Calculated properties

When a chlorine-for-oxygen substitution in anti-ThCr2Si2-type La2BiO2 (1 of 10 replaced) is calculated with MS1 (remark: doubtful: the average over energy may be far from the value at the Fermi level itself, and can even change the other way), the mean density of states in a window of roughly ±0.4 eV centred on EF is 0.149 states/eV per atom. We ran DFT-PBEsol on monoclinic Rb2ThPbS4 (space group P2/m) and found that its calculated maximum bandgap in the neighbourhood of the Fermi energy is 1.808 eV and its calculated energy separation between the highest filled and lowest empty states is 1.808 eV.